Simulation summary

With PBEsol+DMFT, we obtain for Hf substituting for Nb in Nb4O5 (P42/nmc) (1 in 16) a maximum long-time d-shell magnetic moment in the paramagnetic phase of 0.511 Bohr magnetons and a maximum equal-time d-shell moment of 1.617 Bohr magnetons.
Calculations on a neutral missing Nb atom in Z-phase CrNbN (24 atoms per supercell) with PBEsol+DMFT yield a maximum long-time d-shell magnetic moment in the paramagnetic phase of 0.319 Bohr magnetons and a maximum equal-time d-shell moment of 2.012 Bohr magnetons.
Calculations on substitutional In on the Co site in CsCl-type cobalt monosilicide (Pm-3m) (x_In = 6.25%) with PBEsol+DMFT yield a maximum long-time d-shell magnetic moment in the paramagnetic phase of 0.240 Bohr magnetons and a maximum equal-time d-shell moment of 1.330 Bohr magnetons.
Calculations on a neutral missing Ni atom in NiPtCo2Fe4 (P4/mmm) (32 atoms per supercell) with PBEsol+DMFT yield a maximum long-time d-shell magnetic moment in the paramagnetic phase of 2.134 Bohr magnetons and a maximum equal-time d-shell moment of 2.556 Bohr magnetons.
Calculations on P substituting for S (site 4 of 4) in MnSb2S4 (P-1) (1 in 16) with PBEsol+DMFT (remark: not the ground state) yield a maximum long-time d-shell magnetic moment in the paramagnetic phase of 4.756 Bohr magnetons and a maximum equal-time d-shell moment of 4.782 Bohr magnetons.
Calculations on Sr substituting for Ca in CaCoF5 (C2/c) (1 in 4) with PBEsol+DMFT (remark: not the ground state) yield a maximum long-time d-shell magnetic moment in the paramagnetic phase of 3.809 Bohr magnetons and a maximum equal-time d-shell moment of 3.831 Bohr magnetons.
With PBEsol+DMFT, we obtain for the Ni2Fe(001) surface (I41/amd) (slab thickness = 10.5 Å) a maximum long-time d-shell magnetic moment in the paramagnetic phase of 2.809 Bohr magnetons and a maximum equal-time d-shell moment of 2.924 Bohr magnetons.
Calculations on a neutral missing O atom (site 2 of 3) in VScP2O8 (C2/m) (36 atoms per supercell) with PBEsol+DMFT yield a maximum long-time d-shell magnetic moment in the paramagnetic phase of 1.977 Bohr magnetons and a maximum equal-time d-shell moment of 2.160 Bohr magnetons.
With PBEsol+DMFT, we obtain for the NbZr3C2N2(11-20) surface (P-6m2) (slab thickness = 7.9 Å) a maximum long-time d-shell magnetic moment in the paramagnetic phase of 0.178 Bohr magnetons, a maximum equal-time d-shell moment of 1.664 Bohr magnetons and a mass enhancement m*/m of 1.031.
With PBEsol+DMFT, we obtain for substitutional Cr on the Ge site in germanium(IV) selenide (I-42d) (on 1 of 10 sublattice sites) a maximum long-time d-shell magnetic moment in the paramagnetic phase of 2.282 Bohr magnetons and a maximum equal-time d-shell moment of 2.725 Bohr magnetons.
Calculations on CrBaS2 (P4/nmm) with PBEsol+DMFT yield a maximum long-time d-shell magnetic moment in the paramagnetic phase of 3.736 Bohr magnetons and a maximum equal-time d-shell moment of 3.886 Bohr magnetons.
With PBEsol+DMFT, we obtain for the NiPd4Fe4(100) surface (I4/mmm) (slab thickness = 8.0 Å) a maximum long-time d-shell magnetic moment in the paramagnetic phase of 2.738 Bohr magnetons and a maximum equal-time d-shell moment of 2.909 Bohr magnetons.
Calculations on a (110) thin film of IrW (roughly 8 Å in thickness, a {100} face of the cubic parent, outermost iridium substituted with nickel) with PBEsol+DMFT yield a maximum long-time d-shell magnetic moment in the paramagnetic phase of 0.065 Bohr magnetons, a maximum equal-time d-shell moment of 1.032 Bohr magnetons and a mass enhancement m*/m of 1.089.
With PBEsol+DMFT, we obtain for As substituting for Sn in Sc3RuCo2Sn3 (P-62m) (1 in 9) a maximum long-time d-shell magnetic moment in the paramagnetic phase of 0.382 Bohr magnetons and a maximum equal-time d-shell moment of 1.456 Bohr magnetons.
Calculations on the (10-11) surface of Ti2Cr2C3 (R-3m) (5.1 Å film) with PBEsol+DMFT yield a maximum long-time d-shell magnetic moment in the paramagnetic phase of 0.800 Bohr magnetons, a maximum equal-time d-shell moment of 2.062 Bohr magnetons and a mass enhancement m*/m of 1.457.
With PBEsol+DMFT, we obtain for the (11-20) surface of CoPd3 (R-3m) (5.4 Å film) a maximum long-time d-shell magnetic moment in the paramagnetic phase of 1.903 Bohr magnetons and a maximum equal-time d-shell moment of 2.043 Bohr magnetons.